First-principles data

Formula; Symmetry; System; Theory; Remark; Result
Ge (germanium); #227; (111) ISF, 3% tensile strain normal to the plane, including the work done against the constant normal stress; PBEsol on r²SCAN geometries; not checked against measurements; planar fault energy 61.0 mJ/m²
RuAl (ruthenium aluminide); #221; (110) APB, 1/2[1-11] shift, after a sideways translation away from the ideal geometry; LDA on r²SCAN geometries; the same calculation in r2SCAN missed its lab check; planar fault energy 619 mJ/m²
the intrinsic stacking fault on (111) in a random zinc-blende GaAs0.5Sb0.5 alloy; -; without segregation; PBEsol on r²SCAN geometries; the same calculation in r2SCAN missed its lab check; planar fault energy 43.4 mJ/m²
BAs (boron arsenide); #216; (111) nanotwin three interplanar spacings thick, upper and lower faces combined; PBEsol on r²SCAN geometries; not checked against measurements; planar fault energy 0.8 mJ/m²
Ag (elemental silver); #225; (111) ISF; RPBE on r²SCAN geometries; -; planar fault energy 12.7 mJ/m²
CdTe (cadmium telluride); #216; (111) CTB, rotation twin, hole density of 10×10²⁰ /cm³ in the valence band; LDA on r²SCAN geometries; not checked against measurements; planar fault energy 8.2 mJ/m²
InAs (indium(III) arsenide); #216; (111) ISF; LDA on r²SCAN geometries; -; planar fault energy 35.5 mJ/m²
Ta (tantalum metal); #229; (112) CTB, slid off the ideal structure parallel to the fault plane, biaxially compressed by 2% in that plane; RPBE on r²SCAN geometries; not checked against measurements; planar fault energy 237 mJ/m²
CdS; P63mc; I1 stacking fault on (0001), under 2% compressive biaxial strain in the plane; PBEsol on r²SCAN geometries; not checked against measurements; planar fault energy 2.4 mJ/m²
C; Fd-3m; coherent twin boundary on (111), with 10×10²⁰ free electrons per cm³; LDA on r²SCAN geometries; not checked against measurements; planar fault energy 143 mJ/m²
BN; F-43m; intrinsic stacking fault on (111), with 2×10²⁰ free electrons per cm³; LDA on r²SCAN geometries; not checked against measurements; planar fault energy 200 mJ/m²
Ru (ruthenium metal); #194; I_1 stacking fault on (0001), normal strain of −3% across the plane (negative = compressive), σ_⊥ held at the resulting value and its work included; PBEsol on r²SCAN geometries; not checked against measurements; planar fault energy 437 mJ/m²
GaN (gallium(III) nitride); #186; I_2 stacking fault on (0001), biaxially stretched by 2% in the plane; HSE06 on r²SCAN geometries; not checked against measurements; planar fault energy 85.3 mJ/m²
ZnS (zinc(II) sulfide); #216; (110) APB, with in-plane displacement from the ideal configuration, n-type, carrier density 10×10²⁰ cm⁻³; LDA on r²SCAN geometries; not checked against measurements; planar fault energy 1015 mJ/m²
TiAl (titanium aluminide); #123; (111) CTB, normal strain of −3% across the plane (negative = compressive), σ_⊥ held at the resulting value and its work included; LDA on r²SCAN geometries; not checked against measurements; planar fault energy 53.3 mJ/m²
Y (yttrium); #194; extrinsic SF on (0001); r2SCAN meta-GGA; not checked against measurements; "planar fault energy 220 mJ/m²; unrelaxed fault energy 230 mJ/m²"
GaAs (gallium(III) arsenide); #216; shifted antiphase boundary (APB) on the (110) plane, after a lateral shift from the ideal structure; PBEsol on r²SCAN geometries; not checked against measurements; planar fault energy 648 mJ/m²
Ti (titanium); #194; four-layer cubic inclusion on (0001), upper and lower faces combined; r2SCAN meta-GGA; not checked against measurements; "planar fault energy 653 mJ/m²; unrelaxed fault energy 670 mJ/m²"
Si; Fd-3m; intrinsic stacking fault on (111); HSE06 on r²SCAN geometries; -; planar fault energy 52.7 mJ/m²
Au (gold); #225; (111) ISF; RPBE on r²SCAN geometries; -; planar fault energy 25.1 mJ/m²
GaP (gallium(III) phosphide); #186; extrinsic SF on (0001); HSE06 on r²SCAN geometries; not checked against measurements; planar fault energy -64.3 mJ/m²
AuCu3; #221; (111) CTB, biaxially stretched by 2% in the plane; PBEsol on r²SCAN geometries; not checked against measurements; planar fault energy 45.1 mJ/m²
Rh (metallic rhodium); #225; (111) CTB, normal strain of −3% across the plane (negative = compressive), σ_⊥ held at the resulting value and its work included; LDA on r²SCAN geometries; not checked against measurements; planar fault energy 108 mJ/m²
Cu3Pd; Pm-3m; antiphase boundary on (001), with a shift of 1/2[110]; PBEsol on r²SCAN geometries; the same calculation in r2SCAN missed its lab check; planar fault energy -39.2 mJ/m²